Calculations on W2NbRu2Cu (P4mm) with BEEF-vdW yield a N(E) within ~0.2 eV of E_F of 1.024 states/eV per atom.